Simulation summary

HSE06 predicts that an Al_{Si}-Cu_{i} pair in alpha-quartz SiO2 [P3221, #154] (charge -1, spin 1/2, about C2 symmetry, nucleus: O with 2 Si at 1.61 to 1.62 Å, 3.36 Å from the atom with the most spin, mean of 2 alike) (remark: this charge is never the stable one) has a p-projected spin magnetization within the atom's PAW sphere of 0.002 electrons.

LAK on r2SCAN geometries predicts that an In atom (bonded to 6 O; 3.87 Å from the defect) at an O vacancy holding one H (charge -1; as H on metal; the missing O was bonded to 1 In, 1 Ga and 1 Zn; nearest metals Zn at 1.9 Å, In at 2.2 Å, Ga at 2.4 Å, Ga at 3.0 Å and Ga at 3.4 Å) in amorphous In-Ga-Zn oxide (In:Ga:Zn = 2:1:1) (remark: such values missed their lab check, which had only other elements; a learned potential made the glass; metals trap two of the electrons, and in HSE06 such forms are almost never as stable as charge +1; includes a lasting rearrangement of the glass) has a ¹¹⁵In nuclear quadrupole coupling constant (C_Q) of 107 MHz.

PBEsol on rescaled r2SCAN geometries predicts that the Mg-N pair (Mg on Cu's site and interstitial N) in Cu [Fm-3m] (108-site supercell, 4.05 Å apart, sharing 1 host neighbour, N beside 6 Cu) (remark: not checked against measurements) has a pair binding energy (positive when binding is favorable) of 0.010 eV.

scalar-relativistic LDA predicts that an isolated pair of neutral Al and K atoms (lowest electronic state found, head-on collision, by centre-of-mass energy) (remark: not checked against measurements) has a closest-approach distance at 1000 eV of 0.4225 Å and a closest-approach distance at 3000 eV of 0.2589 Å.

PW6B95-D3(BJ)//ωB97X-D3(BJ) gives the gas-phase reaction CoCp(CO) + B(OH)(OSiH3)2 → CoH(OB(OSiH3)2)Cp(CO) (second reactant: a molecular model of boron's hydroxyl; surface modeled: silica) (remark: not checked against measurements) an enthalpy barrier at 298 K with respect to the free reactants on the triplet potential energy surface of 126.2 kJ/mol.

optB88-vdW//rev-vdW-DF2 predicts that the reaction RuF2* + H* → RuF* + HF* on Al-terminated RuAl(100) (remark: this method puts whole depositions too far uphill) has a Δ_rE for separately adsorbed species of 1.69 eV.

r2SCAN+rVV10 gives a single copper adatom on W(110) whose surface layer is a quarter Pt (remark: this method missed its lab check on metal adatoms; the added element's arrangement is assumed) a ΔE_ads from the free atom (negative = exothermic) of -3.879 eV.

r2SCAN on r2SCAN+rVV10 geometries predicts that a Mo atom (bonded to 2 O and 2 Cl, and to 2 N of the surface) of intact adsorbed MoO2Cl2 on Si(100)-(2×1) with every dimer capped by one NH2 and one H, the NH2 groups aligned on one side of the row (coverage 0.85 per nm²) (remark: at best metastable, as a reacted form is lower; less sure, as electrons probably drifted into a level that the hole pulls down) has a Bader charge on Mo in the core-hole state, including the charge of the hole of 2.11 e and a Bader electron gain ΔN of the adsorbate in response to core ionization (overestimates the transferred charge) of 0.67.

a collision-limit estimate on ωB97M-V//PBE0-D3(BJ) gives the gas-phase reaction SnH3Br → SnH3 + Br (remark: not checked against measurements) a log10(k∞,max/s⁻¹) at 200 °C of -19.5, a log10(k∞,max/s⁻¹) at 300 °C of -13.2 and a log10(k∞,max/s⁻¹) at 400 °C of -8.9.

HSE06 on r2SCAN geometries gives an In atom (neighbours O at 2.09, 2.11, 2.16, 2.20 and 2.25 Å; nearest metal In at 3.20 Å; 3.62 Å from the defect) at an O vacancy holding one H (charge 0; as H on metal; the missing O was bonded to 3 In; nearest metals In at 2.0 Å, In at 2.0 Å, In at 2.7 Å, In at 3.4 Å and In at 3.5 Å) in amorphous In-Zn-O with In:Zn = 2:1 (remark: not checked against measurements; a learned potential made the glass; it may ionize in a larger cell; this method's Ga and In couplings were 30 to 70% too small in two measured radicals; the isotropic part lacks core polarization; this form is never the stable one in HSE06) an A_iso(¹¹⁵In) of 52.3 MHz, a principal value of A(¹¹⁵In) with the smallest magnitude of 50.5 MHz, a ¹¹⁵In hyperfine coupling tensor principal component (intermediate in magnitude) of 50.8 MHz and a principal ¹¹⁵In hyperfine coupling constant of greatest magnitude of 55.7 MHz.

RPBE//rev-vdW-DF2 gives the Ti(NH2)F4* fragmentation step giving TiF4* + NH2* on a TiN(100) slab with an N/Ti mixed termination (remark: this method puts whole depositions too far uphill) a Δ_rE for separately adsorbed species of 0.49 eV.

PBE0-D3(BJ) gives gaseous Ti(NMe2)3(NiPr2) a shortest centre–ligand Ti–N bond length of 1.904 Å, a maximum Ti-N distance between the central atom and its ligands of 1.913 Å, an IAO charge on the central Ti of 1.31 e and a QTAIM charge on the central Ti of 2.12 e.